Relaxed structures from a DFT study of these cases:
- a 2-atom Zn cluster on bare cubic TaN(100), distorted
- a single Zn adatom on bare cubic TaN(100), distorted
- a 3-atom Zn cluster on bare cubic TaN(100), distorted
- a 4-atom Zn cluster on bare cubic TaN(100), distorted
- a 5-atom Zn cluster on bare cubic TaN(100), distorted
- a 6-atom Zn cluster on bare cubic TaN(100), distorted

They can include metastable forms and reference structures, such as a clean host or a free molecule. Learned potentials proposed many of the starting structures, and made any amorphous part.

A slab (N48Ta48Zn6), relaxed in PBEsol with the first 32 atoms held:
102
Lattice="12.4087 0 0 0 12.4087 0 0 0 23.4" pbc="T T F"
N 0 0 2
N 3.102 0 2
N 6.204 0 2
N 9.307 0 2
Ta 1.551 1.551 2
Ta 4.653 1.551 2
Ta 7.755 1.551 2
Ta 10.858 1.551 2
N 0 3.102 2
N 3.102 3.102 2
N 6.204 3.102 2
N 9.307 3.102 2
Ta 1.551 4.653 2
Ta 4.653 4.653 2
Ta 7.755 4.653 2
Ta 10.858 4.653 2
N 0 6.204 2
N 3.102 6.204 2
N 6.204 6.204 2
N 9.307 6.204 2
Ta 1.551 7.755 2
Ta 4.653 7.755 2
Ta 7.755 7.755 2
Ta 10.858 7.755 2
N 0 9.306 2
N 3.102 9.306 2
N 6.204 9.306 2
N 9.307 9.306 2
Ta 1.551 10.858 2
Ta 4.653 10.858 2
Ta 7.755 10.858 2
Ta 10.858 10.858 2
Ta 2.954 0.01 4.139
Ta 9.147 0.014 4.149
N 4.639 1.39 4.132
N 10.841 1.377 4.113
N 1.554 1.716 4.101
N 7.767 1.737 4.117
Ta 3.254 3.112 4.128
N 1.536 4.495 4.068
N 7.76 4.476 4.109
N 4.656 4.816 4.106
N 10.863 4.83 4.096
Ta 2.954 6.202 4.126
N 4.655 7.591 4.108
N 10.852 7.576 4.117
N 1.563 7.926 4.122
N 7.771 7.921 4.117
Ta 3.254 9.3 4.138
Ta 9.47 9.304 4.134
N 1.555 10.689 4.122
N 7.776 10.695 4.114
N 4.654 11.034 4.118
N 10.84 11.031 4.114
Ta 0.117 0.016 4.226
Ta 6.324 0.02 4.201
Ta 6.065 3.102 4.235
Ta 9.472 3.107 4.153
Ta 12.279 3.096 4.172
Ta 0.149 6.201 4.229
Ta 6.316 6.198 4.22
Ta 9.152 6.194 4.152
Ta 6.095 9.303 4.21
Ta 12.292 9.294 4.213
Ta 7.703 1.539 6.203
Ta 10.909 1.543 6.25
N 3.079 3.128 6.249
Ta 10.888 4.647 6.221
Ta 7.719 4.65 6.197
Ta 7.694 7.771 6.205
Ta 10.88 7.796 6.199
Ta 4.73 10.81 6.201
Ta 10.908 10.847 6.198
Ta 1.476 10.885 6.202
Ta 7.683 10.851 6.206
Ta 1.494 1.415 6.278
Ta 4.74 1.608 6.295
Ta 4.763 4.596 6.301
Ta 1.524 4.769 6.28
N 3.162 6.209 6.264
Ta 1.466 7.693 6.293
Ta 4.713 7.845 6.272
N 3.092 9.342 6.349
N 3.119 12.35 6.346
N 0.034 3.112 6.365
N 9.322 3.089 6.415
N 9.278 6.216 6.431
N 9.312 9.322 6.44
N 9.285 12.399 6.43
N 6.221 6.218 6.519
N 12.299 6.237 6.517
N 6.188 0.001 6.583
N 6.288 3.091 6.608
N 0.007 9.301 6.576
N 12.356 12.364 6.598
N 6.243 9.318 6.65
Zn 3.01 2.336 8.449
Zn 0.334 3.077 8.463
Zn 3.26 7.02 8.533
Zn 1.241 5.549 8.921
Zn 3.818 4.656 8.991
Zn 1.877 3.647 10.336

A slab (N48Ta48Zn6), relaxed in PBEsol with the first 32 atoms held:
102
Lattice="12.4087 0 0 0 12.4087 0 0 0 23.4" pbc="T T F"
N 0 0 2
N 3.102 0 2
N 6.204 0 2
N 9.307 0 2
Ta 1.551 1.551 2
Ta 4.653 1.551 2
Ta 7.755 1.551 2
Ta 10.858 1.551 2
N 0 3.102 2
N 3.102 3.102 2
N 6.204 3.102 2
N 9.307 3.102 2
Ta 1.551 4.653 2
Ta 4.653 4.653 2
Ta 7.755 4.653 2
Ta 10.858 4.653 2
N 0 6.204 2
N 3.102 6.204 2
N 6.204 6.204 2
N 9.307 6.204 2
Ta 1.551 7.755 2
Ta 4.653 7.755 2
Ta 7.755 7.755 2
Ta 10.858 7.755 2
N 0 9.306 2
N 3.102 9.306 2
N 6.204 9.306 2
N 9.307 9.306 2
Ta 1.551 10.858 2
Ta 4.653 10.858 2
Ta 7.755 10.858 2
Ta 10.858 10.858 2
Ta 9.15 0.004 4.127
N 4.647 1.378 4.122
N 10.854 1.386 4.117
N 1.565 1.716 4.12
N 7.77 1.735 4.092
Ta 3.265 3.095 4.148
Ta 9.46 3.092 4.141
N 1.562 4.479 4.111
N 7.76 4.489 4.115
N 4.641 4.821 4.119
N 10.856 4.823 4.124
Ta 2.937 6.205 4.135
Ta 9.156 6.212 4.133
N 4.631 7.586 4.118
N 10.854 7.588 4.122
N 1.561 7.935 4.117
N 7.763 7.92 4.119
Ta 9.467 9.31 4.119
N 1.548 10.687 4.117
N 7.759 10.688 4.068
N 4.665 11.035 4.095
N 10.851 11.021 4.114
Ta 2.951 12.404 4.143
Ta 6.36 0.01 4.187
Ta 6.086 3.083 4.223
Ta 12.289 3.093 4.218
Ta 0.121 6.218 4.199
Ta 6.321 6.211 4.221
Ta 3.254 9.32 4.159
Ta 6.092 9.307 4.203
Ta 0.101 12.406 4.219
Ta 12.272 9.309 4.251
Ta 1.476 1.554 6.207
Ta 1.483 4.632 6.204
Ta 10.943 4.599 6.21
Ta 4.708 4.662 6.206
Ta 7.676 4.713 6.199
Ta 1.506 7.735 6.206
Ta 4.692 7.737 6.205
Ta 4.671 10.763 6.22
Ta 1.512 10.857 6.202
Ta 4.695 1.617 6.253
Ta 7.671 1.556 6.281
Ta 10.912 1.634 6.285
N 9.293 3.164 6.348
N 9.314 6.17 6.334
Ta 7.668 7.684 6.271
Ta 10.932 7.815 6.282
N 9.284 9.315 6.257
Ta 10.967 10.761 6.311
Ta 7.738 10.941 6.263
N 9.35 12.397 6.251
N 3.073 0.008 6.387
N 3.108 3.113 6.443
N 3.075 6.187 6.432
N 6.111 12.395 6.39
N -0.001 -0.001 6.524
N 3.108 9.278 6.46
N 6.204 9.282 6.487
N 6.216 3.147 6.566
N 6.155 6.196 6.643
N 12.395 6.199 6.567
N 0.094 9.281 6.614
N 0.035 3.105 6.663
Zn 6.462 0.111 8.487
Zn 9.248 0.814 8.466
Zn 9.294 8.527 8.503
Zn 7.313 10.066 8.868
Zn 9.924 10.856 8.964
Zn 8.019 11.955 10.317

A slab (N48Ta48Zn6, net moment 0.2 μB), relaxed in r2SCAN+rVV10 with the first 32 atoms held:
102
Lattice="12.4087 0 0 0 12.4087 0 0 0 23.4" pbc="T T F"
N 0 0 2
N 3.102 0 2
N 6.204 0 2
N 9.307 0 2
Ta 1.551 1.551 2
Ta 4.653 1.551 2
Ta 7.755 1.551 2
Ta 10.858 1.551 2
N 0 3.102 2
N 3.102 3.102 2
N 6.204 3.102 2
N 9.307 3.102 2
Ta 1.551 4.653 2
Ta 4.653 4.653 2
Ta 7.755 4.653 2
Ta 10.858 4.653 2
N 0 6.204 2
N 3.102 6.204 2
N 6.204 6.204 2
N 9.307 6.204 2
Ta 1.551 7.755 2
Ta 4.653 7.755 2
Ta 7.755 7.755 2
Ta 10.858 7.755 2
N 0 9.306 2
N 3.102 9.306 2
N 6.204 9.306 2
N 9.307 9.306 2
Ta 1.551 10.858 2
Ta 4.653 10.858 2
Ta 7.755 10.858 2
Ta 10.858 10.858 2
Ta 6.376 0.011 4.1
N 4.639 1.388 4.066
N 10.858 1.371 4.139
N 1.566 1.718 4.069
N 7.756 1.732 4.141
Ta 12.238 3.094 4.1
N 1.535 4.488 4.107
N 7.762 4.47 4.148
N 10.868 4.823 4.143
N 4.7 4.862 4.13
Ta 0.18 6.199 4.138
Ta 6.398 6.205 4.138
N 4.679 7.578 4.137
N 10.865 7.568 4.13
N 1.53 7.938 4.121
N 7.751 7.949 4.115
Ta 6.023 9.316 4.139
Ta 12.216 9.309 4.139
N 1.507 10.651 4.131
N 7.746 10.69 4.143
N 4.67 11.029 4.109
N 10.855 11.045 4.143
Ta 0.172 0.003 4.165
Ta 3.252 3.139 4.169
Ta 6.036 3.101 4.166
Ta 9.189 6.194 4.235
Ta 9.429 9.321 4.236
Ta 2.951 12.374 4.167
Ta 9.164 0.016 4.302
Ta 9.451 3.087 4.303
Ta 2.99 6.204 4.255
Ta 3.22 9.31 4.255
N 6.151 0.008 6.22
N 0.058 3.094 6.22
Ta 7.806 4.7 6.228
Ta 1.601 7.719 6.205
Ta 7.849 7.733 6.209
Ta 4.604 7.777 6.214
Ta 10.764 7.771 6.219
Ta 10.807 10.809 6.226
N 3.208 0.051 6.349
Ta 1.557 1.372 6.295
Ta 7.853 1.453 6.333
Ta 10.765 1.648 6.331
Ta 4.651 1.731 6.291
Ta 4.529 4.636 6.286
Ta 10.763 4.565 6.318
Ta 1.664 4.733 6.309
Ta 4.54 10.778 6.308
Ta 1.685 10.879 6.291
Ta 7.854 10.944 6.316
N 3.002 3.058 6.355
N 6.239 3.178 6.364
N 6.217 6.221 6.412
N 12.4 6.216 6.371
N 6.213 9.293 6.365
N 12.398 9.288 6.401
N 12.377 12.334 6.36
N 3.144 6.282 6.626
N 3.06 9.221 6.613
N 9.427 0.002 6.661
N 9.188 3.1 6.661
N 9.348 6.198 6.666
N 9.265 9.31 6.662
Zn 6.115 0.052 8.357
Zn 0.079 3.054 8.358
Zn 2.628 3.665 8.724
Zn 3.558 11.853 8.709
Zn 1.84 1.22 9.027
Zn 4.35 1.89 9.025

A slab (N48Ta48Zn6), relaxed in RPBE with the first 32 atoms held:
102
Lattice="12.4087 0 0 0 12.4087 0 0 0 23.4" pbc="T T F"
N 0 0 2
N 3.102 0 2
N 6.204 0 2
N 9.307 0 2
Ta 1.551 1.551 2
Ta 4.653 1.551 2
Ta 7.755 1.551 2
Ta 10.858 1.551 2
N 0 3.102 2
N 3.102 3.102 2
N 6.204 3.102 2
N 9.307 3.102 2
Ta 1.551 4.653 2
Ta 4.653 4.653 2
Ta 7.755 4.653 2
Ta 10.858 4.653 2
N 0 6.204 2
N 3.102 6.204 2
N 6.204 6.204 2
N 9.307 6.204 2
Ta 1.551 7.755 2
Ta 4.653 7.755 2
Ta 7.755 7.755 2
Ta 10.858 7.755 2
N 0 9.306 2
N 3.102 9.306 2
N 6.204 9.306 2
N 9.307 9.306 2
Ta 1.551 10.858 2
Ta 4.653 10.858 2
Ta 7.755 10.858 2
Ta 10.858 10.858 2
N 4.66 1.391 4.124
N 1.545 1.711 4.125
Ta 0.145 0.004 4.195
Ta 6.354 0.003 4.154
N 10.861 1.387 4.175
N 7.752 1.715 4.175
Ta 6.059 3.098 4.196
Ta 12.259 3.099 4.154
N 1.544 4.495 4.152
N 7.758 4.488 4.166
N 4.666 4.83 4.158
N 10.858 4.809 4.175
Ta 0.145 6.199 4.194
Ta 6.358 6.209 4.184
N 4.657 7.591 4.169
N 10.856 7.591 4.171
N 1.548 7.919 4.169
N 7.757 7.92 4.171
Ta 6.058 9.311 4.193
Ta 12.255 9.301 4.183
N 1.538 10.68 4.158
N 7.755 10.701 4.175
N 4.66 11.015 4.152
N 10.856 11.022 4.166
Ta 9.185 0.015 4.336
Ta 3.218 3.105 4.256
Ta 9.428 3.087 4.336
Ta 2.982 6.196 4.307
Ta 9.204 6.194 4.282
Ta 3.222 9.314 4.306
Ta 9.409 9.316 4.282
Ta 2.987 12.406 4.257
N 0.04 3.114 6.323
Ta 4.576 4.646 6.321
Ta 7.806 4.716 6.308
Ta 1.603 7.748 6.302
Ta 7.834 7.745 6.315
Ta 4.602 7.76 6.302
Ta 10.778 7.765 6.315
Ta 10.806 10.794 6.308
Ta 1.629 10.869 6.321
N 6.165 12.397 6.323
Ta 1.6 1.441 6.396
Ta 7.83 1.479 6.397
Ta 10.784 1.623 6.397
Ta 4.605 1.66 6.396
N 6.222 3.145 6.437
Ta 10.769 4.613 6.376
Ta 1.616 4.733 6.406
Ta 4.59 10.778 6.405
Ta 7.844 10.897 6.376
N 12.39 12.365 6.437
N 3.028 3.115 6.523
N 6.212 6.216 6.535
N 12.392 6.226 6.499
N 6.221 9.284 6.498
N 12.401 9.294 6.531
N 3.178 12.396 6.524
N 9.212 3.112 6.729
N 3.132 6.25 6.749
N 3.072 9.261 6.744
N 9.401 12.399 6.729
N 9.322 6.21 6.825
N 9.291 9.3 6.825
Zn 6.379 0.179 8.667
Zn 12.236 2.92 8.666
Zn 2.365 3.742 9.078
Zn 3.841 11.762 9.078
Zn 1.859 1.036 9.215
Zn 4.346 2.058 9.216

A slab (N48Ta48Zn6, net moment 0.5 μB), relaxed in r2SCAN+rVV10 with the first 32 atoms held:
102
Lattice="12.4087 0 0 0 12.4087 0 0 0 23.4" pbc="T T F"
N 0 0 2
N 3.102 0 2
N 6.204 0 2
N 9.307 0 2
Ta 1.551 1.551 2
Ta 4.653 1.551 2
Ta 7.755 1.551 2
Ta 10.858 1.551 2
N 0 3.102 2
N 3.102 3.102 2
N 6.204 3.102 2
N 9.307 3.102 2
Ta 1.551 4.653 2
Ta 4.653 4.653 2
Ta 7.755 4.653 2
Ta 10.858 4.653 2
N 0 6.204 2
N 3.102 6.204 2
N 6.204 6.204 2
N 9.307 6.204 2
Ta 1.551 7.755 2
Ta 4.653 7.755 2
Ta 7.755 7.755 2
Ta 10.858 7.755 2
N 0 9.306 2
N 3.102 9.306 2
N 6.204 9.306 2
N 9.307 9.306 2
Ta 1.551 10.858 2
Ta 4.653 10.858 2
Ta 7.755 10.858 2
Ta 10.858 10.858 2
Ta 9.148 0.007 4.113
N 4.633 1.36 4.14
N 10.857 1.391 4.116
N 1.59 1.735 4.116
N 7.778 1.745 4.107
Ta 3.305 3.103 4.139
Ta 9.473 3.099 4.123
N 1.581 4.47 4.135
N 7.757 4.493 4.142
N 4.625 4.843 4.115
N 10.85 4.84 4.14
Ta 2.897 6.216 4.132
Ta 9.144 6.222 4.121
N 4.605 7.588 4.136
N 10.853 7.588 4.13
N 7.753 7.935 4.14
N 1.564 7.963 4.109
Ta 9.466 9.311 4.107
N 7.75 10.696 4.071
N 10.853 11.026 4.12
N 4.67 11.068 4.08
Ta 2.918 12.402 4.139
Ta 0.116 0.004 4.242
Ta 6.078 3.088 4.234
Ta 0.13 6.219 4.216
Ta 3.278 9.34 4.154
Ta 6.073 9.312 4.224
N 1.543 10.676 4.152
Ta 6.365 0.024 4.263
Ta 12.3 3.101 4.258
Ta 6.305 6.221 4.255
Ta 12.264 9.312 4.305
Ta 1.441 1.557 6.213
Ta 1.46 4.591 6.228
Ta 10.967 4.564 6.235
Ta 4.744 4.699 6.214
Ta 7.662 4.749 6.228
Ta 1.49 7.713 6.206
Ta 4.733 7.692 6.226
N 9.261 9.331 6.237
Ta 4.677 10.748 6.2
Ta 1.48 10.851 6.23
N 9.357 12.393 6.24
Ta 7.651 1.509 6.32
Ta 4.713 1.619 6.251
Ta 10.923 1.652 6.323
N 9.288 3.166 6.316
N 9.314 6.173 6.311
Ta 7.65 7.663 6.302
Ta 10.941 7.838 6.314
Ta 7.71 10.995 6.297
N 3.054 0.007 6.375
N 3.116 3.117 6.411
N 3.07 6.181 6.415
N 3.118 9.268 6.433
Ta 10.972 10.718 6.352
N 6.212 9.289 6.516
N 6.037 12.392 6.51
N 12.385 12.398 6.544
N 6.233 3.147 6.579
N 12.378 6.193 6.59
N 0.127 9.264 6.68
N 0.04 3.093 6.782
N 6.162 6.195 6.799
Zn 9.308 0.875 8.505
Zn 9.344 8.589 8.491
Zn 6.618 0.106 8.565
Zn 7.41 10.104 8.962
Zn 9.995 10.912 8.999
Zn 8.13 11.986 10.403

A slab (N48Ta48Zn6, net moment 0.2 μB), relaxed in RPBE with the first 32 atoms held:
102
Lattice="12.4087 0 0 0 12.4087 0 0 0 23.4" pbc="T T F"
N 0 0 2
N 3.102 0 2
N 6.204 0 2
N 9.307 0 2
Ta 1.551 1.551 2
Ta 4.653 1.551 2
Ta 7.755 1.551 2
Ta 10.858 1.551 2
N 0 3.102 2
N 3.102 3.102 2
N 6.204 3.102 2
N 9.307 3.102 2
Ta 1.551 4.653 2
Ta 4.653 4.653 2
Ta 7.755 4.653 2
Ta 10.858 4.653 2
N 0 6.204 2
N 3.102 6.204 2
N 6.204 6.204 2
N 9.307 6.204 2
Ta 1.551 7.755 2
Ta 4.653 7.755 2
Ta 7.755 7.755 2
Ta 10.858 7.755 2
N 0 9.306 2
N 3.102 9.306 2
N 6.204 9.306 2
N 9.307 9.306 2
Ta 1.551 10.858 2
Ta 4.653 10.858 2
Ta 7.755 10.858 2
Ta 10.858 10.858 2
N 7.765 1.724 4.135
N 7.745 10.703 4.127
N 4.671 11.037 4.142
N 10.854 11.003 4.146
Ta 9.165 0.001 4.169
N 4.652 1.378 4.173
N 10.852 1.393 4.162
N 1.571 1.712 4.173
Ta 3.268 3.093 4.2
Ta 9.451 3.085 4.18
N 1.565 4.48 4.166
N 7.763 4.504 4.17
N 4.626 4.816 4.165
N 10.846 4.813 4.181
Ta 2.927 6.207 4.181
Ta 9.167 6.226 4.17
N 4.617 7.601 4.168
N 10.857 7.602 4.17
N 1.546 7.936 4.167
N 7.747 7.916 4.178
Ta 3.244 9.324 4.197
Ta 9.437 9.307 4.171
N 1.532 10.692 4.165
Ta 2.957 12.403 4.186
Ta 0.096 0.005 4.282
Ta 6.346 0.019 4.312
Ta 6.089 3.087 4.289
Ta 12.308 3.091 4.297
Ta 0.112 6.212 4.267
Ta 6.289 6.215 4.278
Ta 6.089 9.312 4.289
Ta 12.271 9.305 4.359
Ta 1.47 1.585 6.308
Ta 1.473 4.614 6.312
Ta 10.952 4.584 6.313
Ta 4.723 4.704 6.312
Ta 7.648 4.742 6.306
Ta 1.502 7.741 6.306
Ta 4.713 7.692 6.313
Ta 1.502 10.842 6.298
Ta 4.657 10.784 6.298
N 9.343 12.39 6.337
Ta 7.668 1.509 6.404
Ta 4.709 1.591 6.361
Ta 10.934 1.645 6.412
N 9.281 3.156 6.417
N 9.312 6.175 6.416
Ta 7.647 7.67 6.379
Ta 10.914 7.821 6.398
N 9.264 9.317 6.363
Ta 10.955 10.765 6.422
Ta 7.689 10.932 6.39
N 3.063 0.007 6.487
N 3.119 3.117 6.538
N 3.066 6.186 6.541
N 0.004 0.003 6.637
N 3.113 9.273 6.568
N 6.185 9.279 6.641
N 6.084 12.377 6.594
N 6.219 3.145 6.671
N 12.388 6.2 6.707
N 0.088 9.278 6.778
N 0.038 3.112 6.885
N 6.161 6.198 6.94
Zn 9.463 1.026 8.769
Zn 9.351 8.446 8.839
Zn 6.609 0.443 8.892
Zn 7.432 10.248 9.223
Zn 10.143 10.879 9.194
Zn 8.235 12.114 10.777
